According to LDA, Cs3NaCl4 (Pm-3m) (remark: doubtful) has a reciprocal of the direction-averaged inverse hole effective mass of 1.239 m₀.

According to PBE, MoSiAs (P4/nmm) has an E$_f$ of -0.3 eV/atom.

According to LDA, VIr$_3$ (Pm$\bar{3}$m) has a N(E) within ~0.2 eV of E$_F$ of 0.568 states/eV per atom and an average Fermi velocity of 4.713 10⁵ m/s.

At the PET-OMAD-S (machine-learned potential) level, Al3AsSb2 (P3m1) shows a Voigt–Reuss–Hill shear modulus of 29.46 GPa, an E$_{Hill}$ of 74.82 GPa, an elastic stiffness constant C$_{11}$ of 98.20 GPa, an elastic stiffness constant C$_{12}$ of 33.98 GPa, an elastic stiffness constant C$_{13}$ of 29.09 GPa and an elastic stiffness constant C$_{33}$ of 107.3 GPa.